## auricupride (Cu3Au), orientation-averaged, single crystal, diffuse surface scattering (p = 0)
r2SCAN + a Boltzmann size-effect model results
remark: not checked against measurements; its bulk resistivity comes from a calculation that missed its lab check
square-wire resistivity at 295 K (5 nm wide): 21.3 μΩ cm
square-wire resistivity at 295 K (10 nm wide): 12.3 μΩ cm
square-wire resistivity at 295 K (20 nm wide): 7.67 μΩ cm
square-wire resistivity at 295 K (50 nm wide): 4.85 μΩ cm

## ReBe2 [P63/mmc], averaged over orientations, single crystal with fully diffuse surfaces
r2SCAN+SOC + a Boltzmann size-effect model results
remark: not checked against measurements; its bulk resistivity comes from a calculation that missed its lab check
square-wire resistivity at 295 K (5 nm wide): 37.6 μΩ cm
square-wire resistivity at 295 K (10 nm wide): 27.0 μΩ cm
square-wire resistivity at 295 K (20 nm wide): 21.8 μΩ cm
square-wire resistivity at 295 K (50 nm wide): 18.9 μΩ cm

## RhB [P63/mmc], (11-20) top surface, current in that plane and perpendicular to [0001], single crystal with fully diffuse surfaces
r2SCAN + a Boltzmann size-effect model results
remark: not checked against measurements; its bulk resistivity comes from a calculation that missed its lab check
square-wire resistivity at 295 K (5 nm wide): 51.6 μΩ cm
square-wire resistivity at 295 K (10 nm wide): 30.3 μΩ cm
square-wire resistivity at 295 K (20 nm wide): 19.4 μΩ cm

## YRh2Si2 [I4/mmm], (111) single crystal, in-plane transport perpendicular to [1-10], fully diffuse surface scattering (p = 0)
r2SCAN + a Boltzmann size-effect model results
remark: not checked against measurements; its bulk resistivity comes from a calculation that missed its lab check
square-wire resistivity at 295 K (5 nm wide): 31.7 μΩ cm
square-wire resistivity at 295 K (10 nm wide): 22.3 μΩ cm
square-wire resistivity at 295 K (20 nm wide): 17.5 μΩ cm

## Sc2RuIn [P4/mmm], (111) single crystal, in-plane transport perpendicular to [1-10], fully diffuse surface scattering (p = 0)
r2SCAN + a Boltzmann size-effect model results
remark: not checked against measurements; its bulk resistivity comes from a calculation that missed its lab check
square-wire resistivity at 295 K (5 nm wide): 29.0 μΩ cm
square-wire resistivity at 295 K (10 nm wide): 19.4 μΩ cm
square-wire resistivity at 295 K (20 nm wide): 14.5 μΩ cm

## Au2Be [I4/mmm], (101) single crystal, in-plane transport perpendicular to [010], fully diffuse surface scattering (p = 0)
r2SCAN + a Boltzmann size-effect model results
remark: not checked against measurements; its bulk resistivity comes from a calculation that missed its lab check
square-wire resistivity at 295 K (5 nm wide): 23.4 μΩ cm
square-wire resistivity at 295 K (10 nm wide): 15.8 μΩ cm
square-wire resistivity at 295 K (20 nm wide): 11.9 μΩ cm

## CaCu5 [P6/mmm], (10-10) single crystal, in-plane transport perpendicular to [0001], fully diffuse surface scattering (p = 0)
r2SCAN + a Boltzmann size-effect model results
remark: not checked against measurements; its bulk resistivity comes from a calculation that missed its lab check
square-wire resistivity at 295 K (5 nm wide): 26.5 μΩ cm
square-wire resistivity at 295 K (10 nm wide): 17.0 μΩ cm
square-wire resistivity at 295 K (20 nm wide): 12.1 μΩ cm

## lutetium monosilicide (LuSi) [Cmcm], J ∥ [100] on (001), single crystal, Fuchs-Sondheimer-type diffuse surfaces with p = 0
r2SCAN + a Boltzmann size-effect model results
remark: not checked against measurements; its bulk resistivity comes from a calculation that missed its lab check
square-wire resistivity at 295 K (5 nm wide): 168 μΩ cm
square-wire resistivity at 295 K (10 nm wide): 108 μΩ cm
square-wire resistivity at 295 K (20 nm wide): 79.0 μΩ cm

## BaAg5 [P6/mmm], averaged over orientations, single crystal with fully diffuse surfaces
RPBE + a Boltzmann size-effect model results
remark: not checked against measurements; its bulk resistivity comes from a calculation that missed its lab check
square-wire resistivity at 295 K (5 nm wide): 65.4 μΩ cm
square-wire resistivity at 295 K (10 nm wide): 45.7 μΩ cm
square-wire resistivity at 295 K (20 nm wide): 35.7 μΩ cm
square-wire resistivity at 295 K (50 nm wide): 30.0 μΩ cm

## NbPd2 [Immm], J ∥ [100] on (011), single crystal, Fuchs-Sondheimer-type diffuse surfaces with p = 0
r2SCAN + a Boltzmann size-effect model results
remark: not checked against measurements; its bulk resistivity comes from a calculation that missed its lab check
square-wire resistivity at 295 K (5 nm wide): 18.7 μΩ cm
square-wire resistivity at 295 K (10 nm wide): 14.1 μΩ cm
square-wire resistivity at 295 K (20 nm wide): 11.8 μΩ cm

## ZrNi2Al5 [I4/mmm], (110) top surface, current along [1-10], single crystal with fully diffuse surfaces
r2SCAN + a Boltzmann size-effect model results
remark: not checked against measurements; its bulk resistivity comes from a calculation that missed its lab check
square-wire resistivity at 295 K (5 nm wide): 35.9 μΩ cm
square-wire resistivity at 295 K (10 nm wide): 23.7 μΩ cm
square-wire resistivity at 295 K (20 nm wide): 17.2 μΩ cm

## Al4Ca [I4/mmm], orientation-averaged, single crystal, diffuse surface scattering (p = 0)
r2SCAN + a Boltzmann size-effect model results
remark: not checked against measurements; its bulk resistivity comes from a calculation that missed its lab check
square-wire resistivity at 295 K (5 nm wide): 76.5 μΩ cm
square-wire resistivity at 295 K (10 nm wide): 52.0 μΩ cm
square-wire resistivity at 295 K (20 nm wide): 39.6 μΩ cm
square-wire resistivity at 295 K (50 nm wide): 32.4 μΩ cm

## half-Heusler MgPdSb [F-43m], (110) single crystal, in-plane transport perpendicular to [1-10], fully diffuse surface scattering (p = 0)
r2SCAN + a Boltzmann size-effect model results
remark: not checked against measurements; its bulk resistivity comes from a calculation that missed its lab check
square-wire resistivity at 295 K (5 nm wide): 30.1 μΩ cm
square-wire resistivity at 295 K (10 nm wide): 20.6 μΩ cm
square-wire resistivity at 295 K (20 nm wide): 15.4 μΩ cm

## HfCo2Si2 [I4/mmm], (100) single crystal, in-plane transport perpendicular to [010], fully diffuse surface scattering (p = 0)
r2SCAN + a Boltzmann size-effect model results
remark: not checked against measurements; its bulk resistivity comes from a calculation that missed its lab check
square-wire resistivity at 295 K (5 nm wide): 21.1 μΩ cm
square-wire resistivity at 295 K (10 nm wide): 14.2 μΩ cm
square-wire resistivity at 295 K (20 nm wide): 10.7 μΩ cm

## Li2RhAl [F-43m], orientation-averaged, single crystal, diffuse surface scattering (p = 0)
r2SCAN + a Boltzmann size-effect model results
remark: not checked against measurements; its bulk resistivity comes from a calculation that missed its lab check
square-wire resistivity at 295 K (5 nm wide): 25.7 μΩ cm
square-wire resistivity at 295 K (10 nm wide): 16.5 μΩ cm
square-wire resistivity at 295 K (20 nm wide): 11.7 μΩ cm
square-wire resistivity at 295 K (50 nm wide): 8.98 μΩ cm

## Al5Mo [R-3c], (11-20) top surface, current along [1-100], single crystal with fully diffuse surfaces
r2SCAN + a Boltzmann size-effect model results
remark: not checked against measurements; its bulk resistivity comes from a calculation that missed its lab check
square-wire resistivity at 295 K (5 nm wide): 69.3 μΩ cm
square-wire resistivity at 295 K (10 nm wide): 44.7 μΩ cm
square-wire resistivity at 295 K (20 nm wide): 32.1 μΩ cm

## tetragonal WSi2 [I4/mmm], (001) top surface, current along [100], single crystal with fully diffuse surfaces
r2SCAN + a Boltzmann size-effect model results
remark: not checked against measurements; its bulk resistivity comes from a calculation that missed its lab check
square-wire resistivity at 295 K (5 nm wide): 91.4 μΩ cm
square-wire resistivity at 295 K (10 nm wide): 54.0 μΩ cm
square-wire resistivity at 295 K (20 nm wide): 34.0 μΩ cm

## β-LiPb, (111) single crystal, in-plane transport perpendicular to [10-1], fully diffuse surface scattering (p = 0)
PBEsol + a Boltzmann size-effect model results
remark: not checked against measurements; its bulk resistivity comes from a calculation that missed its lab check; the phonons aren't converged; the lattice has imaginary phonons at 295 K in one or more functionals
square-wire resistivity at 295 K (5 nm wide): 31.7 μΩ cm
square-wire resistivity at 295 K (10 nm wide): 21.7 μΩ cm
square-wire resistivity at 295 K (20 nm wide): 16.9 μΩ cm

## CrB-type tantalum monoboride, J ∥ [10-1] on (101), single crystal, Fuchs-Sondheimer-type diffuse surfaces with p = 0
r2SCAN + a Boltzmann size-effect model results
remark: not checked against measurements; its bulk resistivity comes from a calculation that missed its lab check
square-wire resistivity at 295 K (5 nm wide): 40.1 μΩ cm
square-wire resistivity at 295 K (10 nm wide): 25.1 μΩ cm
square-wire resistivity at 295 K (20 nm wide): 17.3 μΩ cm

## iridium oxide (IrO2) [P42/mnm], J ∥ [001] on (110), single crystal, Fuchs-Sondheimer-type diffuse surfaces with p = 0
r2SCAN + a Boltzmann size-effect model results
remark: not checked against measurements; its bulk resistivity comes from a calculation that missed its lab check
square-wire resistivity at 295 K (5 nm wide): 47.9 μΩ cm
square-wire resistivity at 295 K (10 nm wide): 29.7 μΩ cm
square-wire resistivity at 295 K (20 nm wide): 20.6 μΩ cm

## CaNi2Si2 [I4/mmm], (100) single crystal, in-plane transport perpendicular to [010], fully diffuse surface scattering (p = 0)
r2SCAN + a Boltzmann size-effect model results
remark: not checked against measurements; its bulk resistivity comes from a calculation that missed its lab check
square-wire resistivity at 295 K (5 nm wide): 26.9 μΩ cm
square-wire resistivity at 295 K (10 nm wide): 19.6 μΩ cm
square-wire resistivity at 295 K (20 nm wide): 15.7 μΩ cm

## WRh3 [P63/mmc], (10-10) top surface, current in that plane and perpendicular to [0001], single crystal with fully diffuse surfaces
r2SCAN + a Boltzmann size-effect model results
remark: not checked against measurements; its bulk resistivity comes from a calculation that missed its lab check
square-wire resistivity at 295 K (5 nm wide): 46.4 μΩ cm
square-wire resistivity at 295 K (10 nm wide): 34.8 μΩ cm
square-wire resistivity at 295 K (20 nm wide): 28.8 μΩ cm

## α′-Ag3In [Pm-3m], J ∥ [001] on (110), single crystal, Fuchs-Sondheimer-type diffuse surfaces with p = 0
r2SCAN + a Boltzmann size-effect model results
remark: not checked against measurements; its bulk resistivity comes from a calculation that missed its lab check
square-wire resistivity at 295 K (5 nm wide): 22.9 μΩ cm
square-wire resistivity at 295 K (10 nm wide): 14.2 μΩ cm
square-wire resistivity at 295 K (20 nm wide): 9.83 μΩ cm

## PdAl [P213], (001) single crystal, in-plane transport perpendicular to [100], fully diffuse surface scattering (p = 0)
r2SCAN + a Boltzmann size-effect model results
remark: not checked against measurements; its bulk resistivity comes from a calculation that missed its lab check; leaves out conduction by topological surface states
square-wire resistivity at 295 K (5 nm wide): 47.5 μΩ cm
square-wire resistivity at 295 K (10 nm wide): 31.5 μΩ cm
square-wire resistivity at 295 K (20 nm wide): 22.7 μΩ cm